Calculated properties

| Formula | Space group | System | Method | Workfunction [eV] |
|---|---|---|---|---|
| Ru3Si | P4/mmm | (100) surface, ending in Si (out of RuSi) over 2 Ru | r²SCAN | 4.64 |
| Sr2PdAl(0001) surface | R3m | Sr termination above PdAl | r²SCAN+rVV10 | 2.83 |
| GaTi3N2(0001) surface | P6_3/mmc | Ga termination above Ti | r²SCAN | 4.28 |
| TaW8Mo3(001) surface | C2/m | W2Mo termination above W2Mo and TaW2 | r²SCAN | 4.73 |